## ordered Sn0.25Si0.25Ge0.5 (110) surface (No. 44), 11.8 Å film, hydrogen-capped
DFT (LDA) results
remark: doubtful: it includes the strain energy of another functional's geometry
E_surf with the bulk solid and H2 molecules as reference states: 0.263 J m-2

## BaCu6As2 (No. 123), P substitutional on As, 1 in 8
DFT (PBEsol) results
substitution energy E_sub: -0.25 eV

## KNa2NiO2 (No. 139)
PBEsol+SOC results
magnetization M: 0.17 μB/atom

## Y2ZrP3 (100) surface (No. 139), 7.7 Å film
DFT (PBEsol) results
E_surf: 1.59 J m-2

## LaPd5Ag2 (100) surface (No. 139), 8.3 Å film
DFT (r2SCAN) results
E_surf: 1.30 J m-2

## Zr3Zn4In2 (010) surface (No. 12), 6.6 Å film
hybrid DFT (HSE06) results
remark: doubtful: it includes the strain energy of another functional's geometry
E_surf: 1.55 J m-2

## HfSe3 (No. 11)
r2SCAN+D3(BJ) results
mean atomic volume: 23.6 A^3/atom

## MgCd2STe2 (11-20) surface (No. 156), 11.0 Å film
HSEsol results
remark: doubtful: it includes the strain energy of another functional's geometry
E_surf: 0.29 J m-2

## Ta2NbW4 (No. 8), neutral W-on-Ta antisite (14-fold site), 28-atom cell
r2SCAN+D3(BJ) results
density of electronic states g(E) within roughly 0.4 eV on either side of the Fermi level: 0.581 states/eV per atom

## SnGe5Si8 (Cm)
DFT (r2SCAN) results
lattice constant a: 17.26 Å
lattice parameter b: 3.955 Å
c-axis lattice parameter: 9.686 Å

## antiferrodistortive SrTiO3, W substitutional on Sr, 1 in 8
EV93 results
total magnetic moment per cell: 4 μB

## RbLiH2BrCl3 (No. 1)
hybrid DFT (HSE06) results
formation enthalpy: -1.21 eV/atom

## Y2InAlN4 (Pm)
DFT (r2SCAN) results
lattice constant a: 5.477 Å
lattice parameter b: 3.595 Å
c-axis lattice parameter: 6.271 Å

## geikielite (MgTiO3), Cr substitutional on Ti, 1 in 8
hybrid DFT (HSE06) results
lattice constant a: 5.030 Å
c-axis lattice parameter: 13.85 Å
average of the 6 shortest interatomic distances from the doping site: 1.927 Å
volume change per atom: -0.650 %

## Sc3Pd2Ag (P4/mmm)
TM results
density of electronic states g(E) within roughly 0.4 eV on either side of the Fermi level: 0.774 states/eV per atom

## TaHf2S4Te2 (No. 8)
optB88-vdW results
calculated band-gap energy: 0.00 eV

## Mg4In3Ga2 (No. 12)
vdW-DF-C09 results
density of electronic states g(E) within roughly 0.2 eV on either side of the Fermi level: 0.410 states/eV per atom

## Cr2CoC (Pnma), (100) surface, 7.7 Å film
MACE-MPA-0 (machine-learned potential) results
E_surf: 3.03 J m-2

## ZrTiNb2N4 (11-20) surface (No. 156), 4.5 Å film
MS-B86bl results
vacuum work function: 3.59 eV

## MgCd3Se3Te (No. 156), As substitutional on Se (site 3 of 3), 1 in 12
PET-OMAD-S (machine-learned potential) results
substitution energy E_sub: 1.58 eV

## Zr2Te (100) surface (No. 12), 22.8 Å film
hybrid DFT (HSE06) results
remark: doubtful: it includes the strain energy of another functional's geometry
E_surf: 0.86 J m-2

## V2W (10-10) surface (No. 194), 12.7 Å film
MACE-MPA-0 (machine-learned potential) results
E_surf: 2.77 J m-2

## 2H β-GaSe, Nb substitutional on Se, 1 in 16
HSE06+D3(BJ) results
remark: doubtful: it includes the strain energy of another functional's geometry
substitution energy E_sub: 5.01 eV

## ScAlGe (100) surface (No. 129), 3.9 Å film
hybrid DFT (HSE06) results
density of electronic states g(E) within roughly 0.2 eV on either side of the Fermi level: 0.613 states/eV per atom

## LaYP2 (R-3m)
DFT (PBEsol) results
compression modulus: 84 GPa

## W2MoSe2Te4 (P-6m2), neutral Se-on-Mo antisite, 36-atom cell
rVV10 results
remark: doubtful
total magnetic moment per cell: 0.226 μB
maximum atom-resolved spin moment: 0.095 μB

## Ca3PdGa3Ge2 (No. 189)
MACE-MPA-0 (machine-learned potential) results
formation enthalpy: -0.64 eV/atom

## Hf3Zr3C2N4 (No. 156), O substitutional on C (next to 6 Zr), 1 in 6
optB88-vdW results
density of electronic states g(E) within roughly 0.4 eV on either side of the Fermi level: 0.272 states/eV per atom

## hexagonal ZrO (P-62m), Pt substituting for Zr (3-fold site), 5.56% Pt
DFT (r2SCAN) results
lattice constant a: 5.288 Å
c-axis lattice parameter: 3.194 Å
average of the 3 shortest interatomic distances from the doping site: 2.477 Å
volume change per atom: 0.155 %

## Cd3InGaO6 (R3m)
DFT (LDA) results
remark: doubtful: it includes the strain energy of another functional's geometry
formation enthalpy: -1.47 eV/atom

## tetragonal V5Si3 (101) surface, 8.4 Å film
HSEsol results
remark: doubtful: it includes the strain energy of another functional's geometry
E_surf: 2.63 J m-2

## Fe5Co3NiPd (No. 8)
MACE-MPA-0 (machine-learned potential) results
compression modulus: 188 GPa